{"formula": "BPSG with an atomic ratio B:P:Si = 3:2:14 (modeled as Si28B6P4O75)", "case": "one NH3 molecule, lowest-energy interstitial site of one cell, centre 2.17 Å from the nearest pristine host atom, shortest contact with the host N···B 1.67 Å", "xc": "PBE0-D3(BJ) on r2SCAN+rVV10 geometries", "remark": "not checked against measurements; the glass is a bond-switching model", "dissolution energy (referenced to the free gas, negative if favorable) [eV]": -1.07}
{"formula": "a-InGaZnO (In:Ga:Zn = 1:4:1)", "case": "Ga atom (neighbours O at 1.87, 1.95, 1.97, 1.97, 2.11 and 2.29 Å; nearest metal Ga at 2.89 Å; 4.45 Å from the defect) at an O vacancy (charge +1; the missing O was bonded to 1 In and 1 Ga; nearest metals Ga at 1.9 Å, In at 1.9 Å, Ga at 2.7 Å, Zn at 3.0 Å and Ga at 3.6 Å)", "xc": "LAK on r2SCAN geometries", "remark": "a learned potential made the glass; this form is never the stable one in HSE06", "l = 0 component of the spin population in the atom's PAW augmentation sphere [electrons]": 0.002, "atomic p spin population (PAW sphere) [electrons]": 0.002, "d-orbital spin population in the atom's PAW sphere [electrons]": 0.001}